DFT results

## Ba₃Al₂TiO₄(BO₃)₂F₂ [#38]
r2SCAN, of the electrons alone, at long wavelengths results
birefringence magnitude: 0.065
real part of the refractive index: 1.852

## SrBrF₅ [#11]
PBE0, of the electrons alone, at long wavelengths results
birefringence magnitude: 0.166
real part of the refractive index: 1.441

## CaTiSiF₂ [#156]
r2SCAN, of the electrons alone, at long wavelengths results
birefringence magnitude: 2.243
real part of the refractive index: 3.841

## ZnAlON [#26]
r2SCANh, of the electrons alone, at long wavelengths results
birefringence magnitude: 0.068
real part of the refractive index: 1.999